DFT results

[r²SCAN] amorphous In-Ga-Zn oxide (In:Ga:Zn = 3:1:2), O atom (bonded to 3 In and 1 Zn; 2.50 Å from the defect) at an O vacancy holding two H (charge +2; as one H on metal and a hydroxyl; the missing O was bonded to 1 In and 2 Zn; nearest metals Zn at 1.9 Å, Zn at 2.0 Å, In at 2.1 Å, In at 3.3 Å and Ga at 3.4 Å) (remark: such values missed their lab check; a learned potential made the glass): NQCC C_Q for ¹⁷O = 2.83 MHz, η (EFG) = 0.28
[r²SCAN] amorphous oxide with a metal composition of In:Ga:Zn = 2:1:3, O atom (bonded to 3 In and 1 Ga at 1.92 to 2.31 Å), defect-free, melt-quenched sample 7 (remark: such values missed their lab check; a learned potential made the glass): NQCC C_Q for ¹⁷O = 2.40 MHz, η (EFG) = 0.70
[LAK on r2SCAN geometries] amorphous In-Zn oxide (In:Zn = 2:1), O atom (bonded to 2 In and 2 Zn; 3.53 Å from the defect) at interstitial H (charge -1; as a hydroxyl; nearest metals In at 2.2 Å, In at 2.5 Å, Zn at 2.5 Å, In at 2.9 Å and Zn at 3.2 Å) (remark: such values missed their lab check; a learned potential made the glass; it may ionize in a larger cell; metals trap two of the electrons, and in HSE06 such forms are almost never as stable as charge +1): NQCC C_Q for ¹⁷O = 3.38 MHz
[HSE06 on r2SCAN geometries] amorphous oxide with a metal composition of In:Ga:Zn = 1:3:2, O atom (bonded to 2 Ga and 1 Zn; 3.97 Å from the defect) at interstitial H (charge -1; as a hydroxyl; nearest metals Zn at 2.7 Å, Ga at 2.7 Å, Ga at 2.9 Å, In at 2.9 Å and Ga at 3.2 Å) (remark: such values missed their lab check; a learned potential made the glass; metals trap two of the electrons, and in HSE06 such forms are almost never as stable as charge +1): NQCC C_Q for ¹⁷O = 4.81 MHz
[r²SCAN] amorphous oxide with a metal composition of In:Ga:Zn = 4:1:1, O atom (bonded to 3 In and 1 Zn; 2.77 Å from the defect) at an O vacancy holding one H (charge +1; as H on metal; the missing O was bonded to 2 In, 1 Ga and 1 Zn; nearest metals Ga at 1.6 Å, Zn at 2.1 Å, In at 2.4 Å, In at 2.5 Å and Ga at 3.2 Å) (remark: such values missed their lab check; a learned potential made the glass): NQCC C_Q for ¹⁷O = 3.76 MHz, η (EFG) = 0.77
[r²SCAN] amorphous oxide of In and Ga in the atomic ratio 1:2, O atom (bonded to 1 In and 2 Ga; 2.87 Å from the defect) at an O vacancy with one H 2.3 Å away (charge -1; as H on metal; the missing O was bonded to 1 In and 3 Ga; the metals nearest to the vacant site are Ga at 1.6 Å, Ga at 1.7 Å, Ga at 2.3 Å, In at 2.7 Å and Ga at 3.3 Å) (remark: such values missed their lab check; a learned potential made the glass; metals trap two of the electrons, and in HSE06 such forms are almost never as stable as charge +1): NQCC C_Q for ¹⁷O = 5.71 MHz, η (EFG) = 0.54
[r²SCAN] amorphous oxide of In and Ga in the atomic ratio 1:5, O atom (bonded to 3 Ga; to 1 In and 2 Ga without the defect; 1.62 Å from the defect) at interstitial H (charge -1; as a hydroxyl; nearest metals Ga at 2.6 Å, In at 2.7 Å, Ga at 2.8 Å, Ga at 2.9 Å and Ga at 3.2 Å) (remark: such values missed their lab check; a learned potential made the glass; metals trap two of the electrons, and in HSE06 such forms are almost never as stable as charge +1; includes a lasting rearrangement of the glass): NQCC C_Q for ¹⁷O = -3.49 MHz, η (EFG) = 0.42
[r²SCAN] amorphous oxide of Ga and Zn in the atomic ratio 1:2, O atom (bonded to 1 Ga and 2 Zn; 3.57 Å from the defect) at interstitial H (charge +1; as a hydroxyl; nearest metals Zn at 2.4 Å, Zn at 2.5 Å, Zn at 2.6 Å, Zn at 3.2 Å and Zn at 3.2 Å) (remark: such values missed their lab check; a learned potential made the glass): NQCC C_Q for ¹⁷O = -3.47 MHz, η (EFG) = 0.69